First-principles data

| formula | space group | case | method | remark | result |
|---|---|---|---|---|---|
| trigonal TiSn₃S₄Se₄ | P3m1, No. 156 | +1.5% (0001) biaxial strain, out-of-plane dimension fixed | PBE+D3(BJ) | doubtful: the gap is so narrow that the bands may be inverted | directionally averaged hole effective mass (harmonic mean) 1.175 m0 |
| cubic perovskite strontium hafnium sulfide | - | - | LAK | - | directionally averaged hole effective mass (harmonic mean) 0.648 m0; Voigt–Reuss–Hill shear modulus 42.39 GPa; Young's modulus E in the Hill approximation 108.6 GPa; stiffness matrix element C11 162.2 GPa; stiffness matrix element C12 42.62 GPa |